First-principles data

According to rev-vdW-DF2, Si2Cl6* → 2 SiCl3* over Si-terminated Mo3Si(110) bearing 3.0 N(CH3)2 per nm² (supercell area of 1.35 nm²) (remark: this method missed its lab check on clean surfaces' barriers; the layer rearranges into a higher form than its reference, and a lower one may exist; no saddle was found on the path) has an energy barrier of the proposed pathway from the adsorbed reactant of 1.08 eV and an energy of the highest point on the proposed path relative to the gas-phase reactant of 0.63 eV. At the optB88-vdW//rev-vdW-DF2 level, the reaction Ru(CO)4* → Ru(CO)3* + CO* on Ru/Si-terminated CsCl-type RuSi(110) precovered with 6.2 CH3 per nm² (supercell area of 0.97 nm²) (remark: the same calculation in rev-vdW-DF2 missed its lab check on clean surfaces' barriers; the surface itself rearranges; an adsorbed state may be short-lived; the layer rearranges into a higher form than its reference, and a lower one may exist; no saddle, as the path falls straight to the products; the top lies below the separated reactants or products) shows an energy barrier of the proposed pathway from the adsorbed reactant of -0.10 eV. At the RPBE//rev-vdW-DF2 level, MoO2I2* → MoO2I* + I* on Mo(321) already carrying 7.2 × 10¹⁴ CH3/cm² (supercell area of 1.11 nm²) (remark: the layer rearranges into a higher form than its reference, and a lower one may exist; the search may have missed a lower arrangement of the layer; no saddle, and the path may rise further) shows an energy barrier of the proposed pathway from the adsorbed reactant of 0.80 eV and an energy of the highest point on the proposed path relative to the gas-phase reactant of -0.08 eV. According to rev-vdW-DF2, the surface reaction AlHF2_ads → AlHF_ads + F_ads on single-crystal Ir(111) (remark: this method missed its lab check; a bond is so stretched that an adsorbate may be little more than its pieces; no saddle was found on the path; the top lies below the separated reactants or products) has an energy barrier of the proposed pathway from the adsorbed reactant of 1.08 eV.